formula	system	method	remark	result
amorphous InGaZnO4 with a low mass density of 4.75 g cm⁻³	O atom (bonded to 1 In and 2 Ga; 2.65 Å from the defect) at an O vacancy (charge 0; the missing O was bonded to 3 In; nearest metals In at 1.9 Å, In at 2.1 Å, In at 2.4 Å, Ga at 3.3 Å and Ga at 3.6 Å)	LAK on r2SCAN geometries	such values missed their lab check; a learned potential made the glass	quadrupole coupling C_Q of ¹⁷O 4.94 MHz
amorphous In-Ga-Zn-O (In:Ga:Zn = 1:1:4)	O atom (bonded to 1 In and 3 Zn; 3.34 Å from the defect) at an O vacancy holding one H (charge -1; as H on metal; the missing O was bonded to 4 Zn; nearest metals Zn at 1.5 Å, Zn at 1.7 Å, In at 2.1 Å, Zn at 2.7 Å and Zn at 3.3 Å)	r²SCAN	such values missed their lab check; a learned potential made the glass; it may ionize in a larger cell; metals trap two of the electrons, and in HSE06 such forms are almost never as stable as charge +1	quadrupole coupling C_Q of ¹⁷O 2.94 MHz; field-gradient asymmetry η 0.62
amorphous In-Ga-Zn-O (In:Ga:Zn = 4:2:3)	O atom (bonded to 2 In and 1 Ga; 1.86 Å from the defect) at interstitial H (charge -1; as a hydroxyl; nearest metals In at 2.4 Å, In at 2.5 Å, Ga at 2.9 Å, Ga at 2.9 Å and In at 3.1 Å)	HSE06 on r2SCAN geometries	such values missed their lab check; a learned potential made the glass; it may ionize in a larger cell; metals trap two of the electrons, and in HSE06 such forms are almost never as stable as charge +1; includes a lasting rearrangement of the glass	quadrupole coupling C_Q of ¹⁷O 3.74 MHz